Computed values

1. amorphous InGaZnO4 bearing OH, in a rearranged configuration, recoil ejection of H from the surface, kick along the outward normal to the H atom, which has 1 H-O bond to the surface and is outermost, 1.16 nm² cell at 0 K: r²SCAN (remark: a learned potential made the glass) length of the H-O bond anchoring it to the surface prior to recoil 0.96 Å, QTAIM charge of the kicked H atom prior to the kick 0.64 e, average Bader charge on the bonded O neighbours prior to recoil -1.29 e